First-principles data

Ca2TiSnO6 (space group R3)
functional: DFT-PBEsol
K_0: 139 GPa

Mg3ZnO4 (space group Pm-3m)
functional: DFT (r2SCAN)
K_0: 173 GPa

SrZnOS (space group Cmcm)
functional: r²SCAN+D3(BJ)
K_0: 77 GPa

corundum-type In2O3 (space group R-3c)
functional: PBEsol+D3(BJ)
K_0: 160 GPa
measured: bulk modulus 215.1 GPa (hexagonal)

LiCd5Ag6Sn4 (space group Fmm2)
functional: PET-MAD-S 1.6 (machine-learned potential)
remark: doubtful: it relaxed to a cell whose proportions differ from the given one's by over 8%
K_0: 60 GPa

Cd5S3Te2 (space group I-4m2)
functional: DFT-PBE
K_0: 45 GPa

diamond-cubic Ge (space group Fd-3m)
functional: SevenNet-0 (machine-learned potential)
K_0: 43 GPa
measured: bulk modulus 75 GPa (diamond, 300 K)

Hf3C2N (space group Immm)
functional: PET-OMat-S (machine-learned potential)
K_0: 247 GPa

Li2AlInSe4 (space group I-4)
functional: PET-OMAD-S (machine-learned potential)
K_0: 36 GPa

GeBiSb3Te7 (space group P3m1)
functional: rev-vdW-DF2
K_0: 36 GPa

In2Al2SbPAs2 (space group Pm)
functional: DFT-PBE
K_0: 55 GPa

Y2Al3GaN6 (space group P1)
functional: PET-OMat-S (machine-learned potential)
K_0: 159 GPa

BaAg2Ga (space group R-3m)
functional: MACE-MPA-0 (machine-learned potential)
K_0: 33 GPa

Al6As3Sb2P (space group Cm)
functional: MACE-MPA-0+D3(BJ) (machine-learned potential)
K_0: 79 GPa

LiCuAl10O16 (space group P2/m)
functional: DFT-PBEsol
K_0: 209 GPa

Li9Bi2Sb (space group Immm)
functional: DFT-PBEsol
K_0: 31 GPa